First-principles data

formula, symmetry, method, volume per atom [A^3/atom]
Fe2GeMn, P4/mmm, r2SCAN, 12.3